{"compound": "α-cristobalite SiO2(101) surface with 4.9 single silanol groups per nm²", "system": "band of the bend of OH bonded to Hf (mixed with the motion of the slab's own bonds; torsion of OH bonded to Si; one mode per cell) at the reacting site before the step Hf-O-H* + ZnEt2 → Hf-O-ZnEt* + C2H6 (earlier: HfCl4 binds at O-H and loses Cl as HCl, then H2O replaces the grafted group's Cl with OH, releasing HCl (three times)), cell covering 1.6 square nanometres", "method": "rev-vdW-DF2", "remark": "not checked against measurements; less sure, as it couples to atoms that were held", "integrated IR absorption intensity per cell, polarised along the surface normal [km/mol]": 1.3}